{"compound": "(010)-oriented CoPdNi3 surface", "space_group": "Cm, monoclinic", "system": "3.8 Å film", "method": "DFT-HSE06", "remark": "doubtful: the cells may be in different spin or electronic states, so their differences needn't come from the stated change", "vacuum work function [eV]": 4.35}
{"compound": "(110)-oriented TiAgAl2 surface", "space_group": "P4mm, tetragonal", "system": "10.5 Å film", "method": "r2SCAN+SOC", "vacuum work function [eV]": 4.11}
{"compound": "(100)-oriented Co3Pd surface", "space_group": "I4/mmm, tetragonal", "system": "3.6 Å film", "method": "DFT-HSE06", "remark": "doubtful: the run may have ended in a false, metastable or unconverged electronic or spin state", "vacuum work function [eV]": 4.49}
{"compound": "Hf2TiS5Se", "system": "neutral vacancy on the sulfur sublattice (site 3 of 5) in a sheet, 27-atom cell", "method": "DFT-r2SCAN", "vacuum work function [eV]": 5.17}
{"compound": "(11-20)-oriented Ti4AuInC2 surface", "space_group": "P-6m2, hexagonal", "system": "7.7 Å film", "method": "DFT-r2SCAN", "vacuum work function [eV]": 3.51}
{"compound": "ZrPd5In4", "space_group": "P4/mmm", "system": "(110) surface, 9.4 Å film", "method": "DFT-r2SCAN", "vacuum work function [eV]": 4.35}
{"compound": "(010)-oriented ReFeP surface", "space_group": "Pnma, orthorhombic", "system": "7.5 Å film", "method": "TM", "vacuum work function [eV]": 4.88}
{"compound": "(110)-oriented La5Cu4Zn surface", "space_group": "P4/mmm, tetragonal", "system": "7.6 Å film", "method": "DFT-HSE06", "vacuum work function [eV]": 2.91}
{"compound": "Zr3As2", "space_group": "Pnma", "system": "(001) surface, 10.1 Å film", "method": "DFT-PBEsol", "vacuum work function [eV]": 3.96}
{"compound": "VSnS2Se2", "space_group": "P2/m", "system": "sheet, 2 layers", "method": "rev-vdW-DF2", "vacuum work function [eV]": 5.82}
{"compound": "Co4PtNi8", "space_group": "C2/m", "system": "(100) surface, 7.8 Å film", "method": "DFT-PBEsol", "vacuum work function [eV]": 4.54}
{"compound": "V5Cr4Zn", "space_group": "P4/mmm", "system": "(101) surface, 8.6 Å film", "method": "DFT (LDA)", "vacuum work function [eV]": 3.86}
{"compound": "RhPtCu2", "space_group": "R3m", "system": "(11-20) surface, 5.3 Å film", "method": "SOGGA", "vacuum work function [eV]": 4.84}
{"compound": "(110)-oriented WIr5Al4 surface", "space_group": "P4/mmm, tetragonal", "system": "8.2 Å film", "method": "DFT-HSE06", "vacuum work function [eV]": 5.05}
{"compound": "LaPdGa2Si", "space_group": "Imm2", "system": "(100) surface, 4.2 Å film", "method": "DFT-PBEsol", "vacuum work function [eV]": 4.01}
{"compound": "(10-10)-oriented WNi2 surface", "space_group": "P6/mmm, hexagonal", "system": "14.0 Å film", "method": "BEEF-vdW", "vacuum work function [eV]": 4.99}